Simulation summary

Calculations on rhombohedral HfCs₂Cl₃I₃ (space group R3m) with SevenNet-l3i5+D3(BJ) (machine-learned potential) yield a lowest zone-centre optic mode frequency (negative when imaginary) of 16.82 1/cm.
With MACE-MPA-0 (machine-learned potential), we obtain for monoclinic TiHfSr₂O₆ (space group C2/m) a lowest zone-centre optic mode frequency (negative when imaginary) of 55.65 1/cm.